Simulation summary

| compound | symmetry | method | E_f [eV per atom] |
|---|---|---|---|
| Au2Cu3Si | Cm | DFT (r2SCAN) | 0.0 |
| LaPd8In2 | C2/m | DFT (r2SCAN) | -0.6 |
| Ca6Ge2NS | P21/c | r2SCAN+rVV10 | -1.1 |
| RhNiMgGe | F-43m | DFT (r2SCAN) | -0.4 |
| SnEuI4 | P2/m | r2SCAN+rVV10 | -1.2 |
| Fe2NaRbI8 | P-3 | r2SCAN+U+rVV10 | -0.7 |
| Al7Au12La2 | P-6 | DFT (r2SCAN) | -0.6 |
| In5Pd2Zr4 | P2/m | DFT (r2SCAN) | -0.5 |